{"compound": "a-Al₂O₃ (7.2 OH/nm²)", "system": "C atom (in a molecule with no bond to the surface; bonded to H, 2 C and Ru; C-C 1.41 to 1.42 Å, C-Ru 2.25 Å; one of 6 alike) of intact adsorbed (benzene)(1,3-cyclohexadiene)ruthenium, coverage 0.90 × 10¹⁴ cm⁻²", "method": "r2SCAN ΔSCF on r2SCAN+rVV10 geometries", "remark": "not checked against measurements; one small patch, and a learned potential made the glass; the surface is metastable, as it has a lower form", "core-level C 1s binding-energy shift (relative to C bonded to H, 2 C and Ru in gaseous Ru(C6H6)(chd), a mean over 6 such atoms) [eV]": -0.51, "initial-state part of the C 1s shift (relative to C bonded to H, 2 C and Ru in gaseous Ru(C6H6)(chd), a mean over 6 such atoms) [eV]": 0.15, "final-state (screening) part of the C 1s shift (relative to C bonded to H, 2 C and Ru in gaseous Ru(C6H6)(chd), a mean over 6 such atoms) [eV]": -0.66}
{"compound": "Ru", "space_group": "P6₃/mmc", "system": "S atom adsorption on the (0001) surface, unreconstructed vicinal (011̄9), ⟨terrace width⟩ = 10.5 Å, A-B alternating steps, B step close-packed with triangular microfacet, linear density one S per 8.1 Å of step, S at the step with 1, 2 and 2 Ru neighbours at the step foot, terrace and step edge respectively", "method": "DFT-PBEsol", "vertical distance above the unrelaxed step edge [angstrom]": -0.35, "lateral distance from the unrelaxed step edge (positive towards the lower terrace) [angstrom]": 2.10, "closest S-Ru contact [angstrom]": 2.29}
{"compound": "the reaction MoCl4* + H* → MoCl3* + HCl* on Si-terminated Mo5Si3(110)", "method": "optB88-vdW//rev-vdW-DF2", "remark": "this method puts whole depositions too far uphill; a bond is so stretched that an adsorbate may be little more than its pieces", "reaction energy relative to isolated adsorbed species, without coadsorbate interactions [eV]": 0.52}
{"compound": "4H-CSi", "space_group": "P6₃mc", "system": "Pd_C defect, polytype 4H, site C_h, charge state 0", "method": "DFT-r2SCAN", "on-site force constant of Pd along the softest direction [eV/Å²]": 14.3, "on-site force constant of Pd along the intermediate principal axis [eV/Å²]": 15.3, "on-site spring constant k_max of palladium in the direction of greatest stiffness [eV/Å²]": 23.7}
{"compound": "a-InGaZnO₄ (6.9 OH/nm²)", "system": "adsorbed product of the step O-SiHCl2* + H2O → O-SiHCl(OH)* + HCl (earlier: SiHCl3 binds at O-H and loses Cl as HCl), coverage 0.86 × 10¹⁴ cm⁻²", "method": "r2SCAN on r2SCAN+rVV10 geometries", "remark": "one small patch, and a learned potential made the glass; the surface is metastable, as it has a lower form; the product may have lower forms", "adsorbate-induced vacuum level shift relative to the adsorbate-free surface [eV]": 0.34}
{"compound": "reaction Ru(dmbd)(CO)3* → Ru(CH3C(CH2)C(CH2)CH2)(CO)3* + H* on Al-terminated RuAl(100) precovered with 1.9 CH3CH(CH2)CH3 per nm²", "system": "1.61 nm² cell, dmbd: 2,3-dimethylbutadiene", "method": "rev-vdW-DF2", "remark": "this method missed its lab check on clean surfaces' barriers; any barrier to entering the layer is left out; DFT didn't follow the whole path", "TS energy vs. gas-phase reactant [eV]": -0.19}
{"compound": "initially bare In0.5Ga0.5As(110), after adsorbing 11.0 Cl per nm²", "system": "1.46 nm² cell", "method": "r2SCAN+rVV10", "remark": "a rebuilt layer, which a real surface needn't reach; from a provisional projection; the alloy is an ordered stand-in", "average Ga-As back-bond ICOHP before surface modification (bonds that stay intact, surface Ga that receives 2 added Cl) [eV]": -5.36, "ICOHP_avg,after of retained Ga–As back bonds for surface Ga coordinated by 2 added Cl [eV]": -4.83}
{"compound": "interstitial O near the amorphous Al₂O₃/β-Ga₂O₃(2̄01) interface", "system": "0.7 Å into the β-Ga2O3 from interface 1, bonded to 1 Al + 1 Ga + 1 O at charge +1, bonded to 3 Al at charge -2", "method": "HISS", "remark": "one site in one model; shallow levels aren't counted; the defect moves or rebonds away from this site; its depth differs with its charge", "equilibrium charge state for EF at EV of β-Ga₂O₃ [e]": 1, "stable charge with the Fermi level at the CBM of β-Ga₂O₃ [e]": -2}